Simulation summary

formula  symmetry  functional  remark  formation energy [eV per atom]
In5AlP6  Pm  LDA  doubtful: it includes the strain energy of another functional's geometry  -0.26